We ran HSE06 on substitutional Ni on the Zn site in ZnO (charge +1, spin 3/2, about C3v symmetry, nucleus: Zn with 4 O at 1.95 to 2.03 Å, 3.25 Å from the atom with the most spin, mean of 6 alike) and found that its quadrupole coupling constant of ⁶⁷Zn is 11.3 MHz, its η_Q is 0.21, its spin density integrated over the atom's Voronoi cell is 0.004 electrons, its integrated s spin density inside the atomic PAW sphere is -0.001 electrons and its d-projected spin magnetization within the atom's PAW sphere is 0.004 electrons. We ran PBEsol on HSE06 geometries on substitutional Pt on the Ga site in ZnGaInO₄ [P2/m] (Ga and Zn ordered in rows, charge 0, spin 1/2, about Cs symmetry, nucleus: Zn with 4 O at 1.98 to 2.01 Å, 3.11 Å from the atom with the most spin, mean of 2 alike) and found that its quadrupole coupling constant of ⁶⁷Zn is 6.65 MHz and its spin density integrated over the atom's Voronoi cell is 0.018 electrons.